Computed values

Ni2GeO4 (Fd-3m) (+2% (001) biaxial strain) was studied in DFT-PBEsol, where its magnetization M equals 0.57 Bohr magnetons per atom. Within DFT-PBEsol, CuV2Te4 (C2/m) is found to have a lowest zone-center optical phonon frequency (negative if imaginary) of 64.18 cm^-1. CdCu2GeSeTe3 (Cm) was studied in DFT-PBEsol, where its θD^el equals 213.1 K. Within DFT-HSE06, AuPtY2 (Amm2) is found to have a calculated band gap of 0.00 eV.